Calculated properties

1. triclinic Mg25Sn2As14 (P1): r2SCAN+rVV10 ΔEf -0.68 eV atom⁻¹
2. tetragonal Mg15PtHf16N32 (P-4m2): r2SCANh ΔEf -1.62 eV atom⁻¹
3. trigonal Ni8Al7Sn2 (P-3m1): r²SCAN ΔEf -0.53 eV atom⁻¹
4. monoclinic BeThN2 (P21): r2SCANh ΔEf -1.64 eV atom⁻¹